Calculated properties

crystal & case & theory & remark & mean length of the stretching bonds [Å] \\
\hline
alpha-cristobalite SiO$_{2}$ (101) surface carrying 4.9 × 10¹⁴ single silanols/cm² & band of the O-H stretch of OH bonded to Si (one mode per cell) at the reacting site after the step O-SiMe3* + MoO2Cl2 → O-MoO2Cl* + SiMe3Cl (earlier: SiMe3(NMe2) binds at O-H and loses NMe2 as HNMe2), 1.6 nm² cell & rev-vdW-DF2 & the product may have lower forms & 0.971 \\